According to derived from HSE06, and from the study of self-trapping (r²SCAN+rVV10, with the carrier's self-interaction removed), with any spin-orbit correction, cubic N2O4 [No. 204] has a computed separation of the self-trapped hole level from the CBM (any SOC correction included in the gap) of 2.60 eV.

At the derived from HSE06, and from the study of self-trapping (r²SCAN+rVV10, with the carrier's self-interaction removed), with any spin-orbit correction level, Rb15Ga(BF4)Br15 [No. 160] shows a computed separation of the self-trapped hole level from the CBM (any SOC correction included in the gap) of 1.80 eV.

At the derived from HSE06, and from the study of self-trapping (r²SCAN, with the carrier's self-interaction removed), with any spin-orbit correction level, Dy15AsO24 [No. 146] (remark: 4f levels left out) shows a computed separation of the self-trapped hole level from the CBM (any SOC correction included in the gap) of 2.34 eV.

According to derived from HSE06, and from the study of self-trapping (r²SCAN, with the carrier's self-interaction removed), with any spin-orbit correction, Na2Se2O5 [No. 11] has a computed separation of the self-trapped hole level from the CBM (any SOC correction included in the gap) of 2.36 eV.

According to derived from HSE06, and from the study of self-trapping (r²SCAN, with the carrier's self-interaction removed), with any spin-orbit correction, rutile ZnF2 [No. 136] has a computed separation of the self-trapped hole level from the CBM (any SOC correction included in the gap) of 3.58 eV.

At the derived from HSE06, and from the study of self-trapping (r²SCAN, with the carrier's self-interaction removed), with any spin-orbit correction level, Zn7Ge(SH)12F4 [No. 5] shows a computed separation of the self-trapped hole level from the CBM (any SOC correction included in the gap) of 2.19 eV.

At the derived from HSE06, and from the study of self-trapping (r²SCAN, with the carrier's self-interaction removed), with any spin-orbit correction level, Zn2NHF2 [Cc] shows a computed separation of the self-trapped hole level from the CBM (any SOC correction included in the gap) of 2.11 eV.

At the derived from HSE06, and from the study of self-trapping (r²SCAN, with the carrier's self-interaction removed), with any spin-orbit correction level, Na4Al3HSi3O12 [No. 218] shows a computed separation of the self-trapped hole level from the CBM (any SOC correction included in the gap) of 3.20 eV.

At the derived from HSE06, and from the study of self-trapping (r²SCAN, with the carrier's self-interaction removed), with any spin-orbit correction level, Ba4Mo3O12(SeO3) [No. 1] shows a computed separation of the self-trapped hole level from the CBM (any SOC correction included in the gap) of 2.36 eV.

At the derived from HSE06, and from the study of self-trapping (r²SCAN, with the carrier's self-interaction removed), with any spin-orbit correction level, Li2CuPO4 [Pmn21] shows a computed separation of the self-trapped hole level from the CBM (any SOC correction included in the gap) of 2.02 eV.

According to derived from HSE06, and from the study of self-trapping (r²SCAN+rVV10, with the carrier's self-interaction removed), with any spin-orbit correction, SbC2N2F5 [Cmcm] has a computed separation of the self-trapped hole level from the CBM (any SOC correction included in the gap) of 3.05 eV.

At the derived from HSE06, and from the study of self-trapping (r²SCAN+rVV10, with the carrier's self-interaction removed), with any spin-orbit correction level, TlSbF6 [No. 148] shows a computed separation of the self-trapped hole level from the CBM (any SOC correction included in the gap) of 2.84 eV.

At the derived from HSE06, and from the study of self-trapping (r²SCAN, with the carrier's self-interaction removed), with any spin-orbit correction level, CsRbTe2O2F10 [P1] shows a computed separation of the self-trapped hole level from the CBM (any SOC correction included in the gap) of 1.98 eV.

According to derived from HSE06, and from the study of self-trapping (r²SCAN+rVV10, with the carrier's self-interaction removed), with any spin-orbit correction, Cs2(SH)(SeH) [No. 6] has a computed separation of the self-trapped hole level from the CBM (any SOC correction included in the gap) of 1.49 eV.

According to derived from HSE06, and from the study of self-trapping (r²SCAN, with the carrier's self-interaction removed), with any spin-orbit correction, Zn7Sn(SH)8Cl8 [No. 1] has a computed separation of the self-trapped hole level from the CBM (any SOC correction included in the gap) of 1.95 eV.

According to derived from HSE06, and from the study of self-trapping (r²SCAN, with the carrier's self-interaction removed), with any spin-orbit correction, Zn2Ge3O8 [No. 212] has a computed separation of the self-trapped hole level from the CBM (any SOC correction included in the gap) of 2.76 eV.